Simulation summary

Crystal & Symmetry & System & Theory & Remark & Result \\
\hline
lead bismuth sulfide Pb2Bi2S5 & #164 & - & r2SCAN-L & - & DOS within ~0.4 eV of E_F 0.450 states/eV per atom \\
strontium gold nitride Sr8AuN4 & #166 & +3.6% [11-20]/[0001] shear strain & LDA & - & DOS within ~0.4 eV of E_F 0.246 states/eV per atom; ΔE vs. the undeformed cell 1.116 meV atom⁻¹; shear stress component 0.386 GPa \\
RuCo2Ni2Si10 & R3m & -1.2% biaxial strain in the (0001) plane & HSE & - & DOS within ~0.4 eV of E_F 0.198 states/eV per atom \\
Tl-2212 (Ba2CaCu2Tl2O8) & - & at 16 GPa & SG4 & - & DOS within ~0.4 eV of E_F 0.154 states/eV per atom \\
OsCo5Ga6 intermetallic & #71 & - & GGA-PBEsol & - & DOS within ~0.4 eV of E_F 0.487 states/eV per atom \\
vanadium hafnium tantalum sulfide VHfTaS6 & #146 & - & rev-vdW-DF2 & - & DOS within ~0.4 eV of E_F 0.445 states/eV per atom; spin polarization near E_F 54.70 %; largest atomic spin magnetic moment 1.439 Bohr magnetons \\
Fe2NiB & I-4 & +1.5% uniaxial strain along [100] & HSE & - & DOS within ~0.4 eV of E_F 0.320 states/eV per atom; spin polarization near E_F -36.31 %; largest atomic spin magnetic moment 3.156 Bohr magnetons \\
LaFeAl4 & Pmma & - & r²SCAN & - & DOS within ~0.4 eV of E_F 0.561 states/eV per atom \\
PdPt6Sn4 intermetallic & #156 & - & GGA-PBEsol & - & DOS within ~0.4 eV of E_F 0.413 states/eV per atom \\
Al3B3N4As2 & #156 & (0001)-plane biaxial strain: -1.5%, cell clamped out of plane & rSCAN & - & DOS within ~0.4 eV of E_F 0.093 states/eV per atom \\
niobium tungsten sulfide NbWS5 & #11 & - & rev-vdW-DF2 & - & DOS within ~0.4 eV of E_F 0.167 states/eV per atom \\
gold silver indium antimonide Au3AgIn3Sb2 & #21 & - & vdW-DF-cx & - & DOS within ~0.4 eV of E_F 0.348 states/eV per atom \\
IrCoNi2Al4 intermetallic & #8 & - & r²SCAN & doubtful: the cells may be in different spin or electronic states, so their differences needn't come from the stated change & DOS within ~0.4 eV of E_F 0.312 states/eV per atom; energy relative to the Pmm2 ordering -16.13 meV atom⁻¹ \\
yttrium iron cobalt germanide Y2FeCoGe4 & #1 & - & GGA-PBEsol & - & DOS within ~0.4 eV of E_F 0.559 states/eV per atom \\
Ta5Nb3Mn4In4 intermetallic & #107 & at 7.5 GPa & LDA (VWN) & - & DOS within ~0.4 eV of E_F 0.724 states/eV per atom \\
calcium chromium phosphide Ca2CrP3 & #2 & under biaxial strain of -2% in the (001) plane & GGA-PBEsol & - & DOS within ~0.4 eV of E_F 0.488 states/eV per atom; ΔE vs. the undeformed cell 4.064 meV atom⁻¹; direction-averaged in-plane stress σ_ip (positive for tension) -1.726 GPa \\
titanium niobium sulfide TiNb3S8 & #164 & under biaxial strain of -3% in the (0001) plane & rev-vdW-DF2 & - & DOS within ~0.4 eV of E_F 0.447 states/eV per atom; ΔE vs. the undeformed cell 23.14 meV atom⁻¹; direction-averaged in-plane stress σ_ip (positive for tension) -6.487 GPa \\
TaSn3S2Se6 & #156 & - & HSE & - & DOS within ~0.4 eV of E_F 0.153 states/eV per atom \\
Cd3HfRh8 & P3m1 & - & GGA-PBEsol & - & DOS within ~0.4 eV of E_F 0.767 states/eV per atom \\
niobium gallium sulfide Nb4GaS8 & #216 & at 2 GPa & HSE & - & DOS within ~0.4 eV of E_F 0.420 states/eV per atom \\
Nb2Sn3Ge & Fdd2 & - & HISS+SOC & - & DOS within ~0.4 eV of E_F 0.393 states/eV per atom \\
MnCo2Pt9 intermetallic & #123 & - & LDA & - & DOS within ~0.4 eV of E_F 1.213 states/eV per atom; spin polarization near E_F -29.11 %; largest atomic spin magnetic moment 3.562 Bohr magnetons \\
Nb3Si5C8 & #156 & at 4 GPa & TASK & - & DOS within ~0.4 eV of E_F 0.302 states/eV per atom \\
Ta3W2Al6 intermetallic & #65 & - & LAK & - & DOS within ~0.4 eV of E_F 0.433 states/eV per atom \\